DFT results

crystal	space group	system	theory	remark	result
Gd3GaO	Pm-3m	-	GGA-PBEsol	not the ground state	lattice parameter a 4.698 angstrom; density 8.927 g cm⁻³; mean NN distance 2.544 angstrom; mean O–neighbor distance (6 nearest neighbors) 2.349 angstrom
La7YSe12	C2, No. 5	-	HSE	-	mean atomic volume 34.4 Å³ per atom
CdBe4S2Se3	Imm2, No. 44	+1.5% axial strain in the [010] direction	GGA-PBEsol	-	theoretical minimum vertical band gap 2.062 eV
Ti2W5	R-3m, No. 166	-	HSE	-	DOS near E_F (about ±0.2 eV) 0.739 states/eV per atom